DFT-LDA predicts that VCrCl4I2 (C2/m) (remark: not the ground state; doubtful: the cell and its end members may not have kept one structure) has an energy of mixing from VCl2I and CrCl2I in the Cmcm structure of 8.902 meV/atom.
DFT (PBEsol) predicts that a (001)-oriented TaRh2 surface (I41/amd) (17.9 Å film) has a density of states within about 0.2 eV of the Fermi level of 0.560 states/eV per atom.
SG4 gives neutral interstitial N in Pt2Cu3 (Pm) (30-atom cell, Cu-rich) (remark: doubtful: it includes the strain energy of another functional's geometry) a formation energy of 2.21 eV.
DFT (PBEsol) predicts that Ti incorporated on the Cr sublattice in CrPd3Au2 (P2/m) (1 in 4) has a substitution energy of -2.46 eV.